Calculations on trigonal Mo5 P7 Ta1 W1 [P3m1] with PBE yield a length of lattice vector a of 3.255 Å and a cell length c of 22.53 Å.
Calculations on a substitutional Al impurity at the Sn site (Al_Sn) in rhombohedral ordered Si0.5Sn0.5 [R-3m] (Al doping level: 12.5%) with PBEsol yield a length of lattice vector a of 4.097 Å, a cell length c of 21.32 Å, an average of the 4 shortest interatomic distances from the doping site of 2.556 Å and a volume change per atom of -3.269 %.